calcite CaCO3 (space group R-3c, rhombohedral); LDA; directionally averaged hole effective mass (harmonic mean): 2.492 m_0
MgGeN2 (space group R-3m, rhombohedral), biaxially strained by -1.5% in the (0001) plane; PW91; directionally averaged hole effective mass (harmonic mean): 0.685 m_0; E(ε) − E(0): 7.530 meV atom⁻¹; mean biaxial stress (tension positive): -8.499 GPa
ScGaN2 (space group R-3m, rhombohedral); LAK; directionally averaged hole effective mass (harmonic mean): 0.683 m_0
CsAu (space group Pm-3m), -3.6% uniaxial strain along [001], other dimensions held; PBEsol; directionally averaged hole effective mass (harmonic mean): 0.117 m_0; E(ε) − E(0): 3.451 meV atom⁻¹; uniaxial stress (+ tensile, − compressive): -0.838 GPa